According to r2SCAN with HSE06 band edges, Ba vacancy in BaAl2O(BO3)2 (R32) (remark: further charges may be stable) has a charge-state transition level (1-/2-) referenced to the VBM of 2.44 eV and a charge-state transition level (1-/2-) under the CBM of 3.95 eV.